Q: What does HSE give for C$_{5}$H$_{11}$MnNO$_{6}$ (No. 9)?
A: The calculated energy band gap is 5.0 eV.

Task: estimate the r²SCAN+rVV10 result for RbInTe$_{2}$ (No. 140).
Answer: K/G 1.56, longitudinal acoustic velocity 2.69 km s⁻¹, shear wave velocity 1.58 km s⁻¹, Debye-averaged speed of sound 1.75 km s⁻¹, Debye temperature 158 K and minimum lattice thermal conductivity κ$_{min}$ 0.30 W m⁻¹ K⁻¹

Task: estimate the r²SCAN result for Y$_{2}$NiIr$_{3}$Ga$_{4}$ (No. 115).
Answer: plasma energy 4.21 eV, √⟨v_F²⟩ 5.26 ×10⁵ m/s, resistivity–mean free path product (ρλ) 15.1 ×10⁻¹⁶ Ω m², minimum plasma energy ħω_p 3.33 eV, maximum plasma energy ħω_p 4.59 eV and resistivity scaling figure of merit ρλ for the best axis 12.3 ×10⁻¹⁶ Ω m²

Task: estimate the r²SCAN result for CaRh$_{2}$Al$_{9}$ (No. 141).
Answer: product of resistivity and electron mean free path along the least favourable axis 37.5 ×10⁻¹⁶ Ω m²

Q: What does r²SCAN+rVV10 give for BaSbSe2F (P4/nmm)?
A: The Ba-site V$_{zz}$ is 2.71 ×10²¹ V/m², the η$_{Q}$(Ba) is 0.00, the magnitude of e²qQ/h at the Ba site is 15.5 MHz, the maximum barium nuclear quadrupole resonance (NQR) frequency is 7.73 MHz, the Sb-site V$_{zz}$ is -20.1 ×10²¹ V/m² and the η$_{Q}$(Sb) is 0.00.

Q: What does r²SCAN+SOC give for InSn$_{2}$SbSe$_{5}$ (No. 36)?
A: The spin splitting ΔE$_{VB}$ is 57 meV, the SOC-induced conduction-band spin splitting is 0.00 meV and the conduction-band spin-splitting constant α is 0.21 eV Å.

Q: What does r²SCAN give for Pb$_{3}$(AsO$_{4}$)$_{2}$ (No. 14)?
A: The effective mass of electrons is 1.90 m_0.

Q: What does r²SCAN+rVV10 give for Cs$_{2}$PoCl$_{6}$ (No. 225)?
A: The E above hull is 0.0 meV per atom, the cohesive energy per atom is 3.02 eV per atom, the density is 3.99 g/cm3 and the DFT+SOC formation energy is -1.639 eV per atom.
Experiment gives it a density of 3.82 g/cm³ (face-centered cubic).

Q: What does r²SCAN give for GdAuAl$_{4}$Ge$_{2}$ (No. 166)?
A: The plasma energy is 3.69 eV, the √⟨v_F²⟩ is 7.38 ×10⁵ m/s, the resistivity–mean free path product (ρλ) is 27.5 ×10⁻¹⁶ Ω m², the minimum plasma energy ħω_p is 1.81 eV, the maximum plasma energy ħω_p is 4.34 eV and the resistivity scaling figure of merit ρλ for the best axis is 20.0 ×10⁻¹⁶ Ω m².

Task: estimate the r²SCAN+U+rVV10 shifted to the HSE06 gap result for SnVCl6 (P-31c).
Answer: refractive index at 589 nm (E ⊥ c) 2.70 and refractive index along the c axis at 589 nm 1.90

Task: estimate the r²SCAN result for MoPd$_{2}$Au$_{2}$ (No. 164).
Answer: reflectance (λ = 450 nm) 58 %, reflectance (λ = 550 nm) 60 %, reflectance (λ = 633 nm) 63 % and reflectance (λ = 650 nm) 64 %

Task: estimate the r²SCAN result for Sr$_{4}$In$_{2}$N (No. 141).
Answer: 5s-projected electron count per In site in the occupied bands 1.5, occupied In 5s band center relative to the Fermi level -4.96 eV, 5p-projected electron count per In site in the occupied bands 2.9, occupied In 5p band center relative to the Fermi level -0.98 eV, 2p-projected electron count per N site in the occupied bands 4.9 and occupied N 2p band center relative to the Fermi level -1.73 eV